At the r2SCAN level, MgTiON (space group P4/mmm) shows a spectral width of the transparent region above the lowest plasmon frequency of 0.00 eV, a width of the energy window where the principal components of Re ε differ in sign of 0.38 eV, a chroma C* of 46, a color coordinate L* of 62, a CIE a* of 24 and a b* (yellowness/blueness) of 39.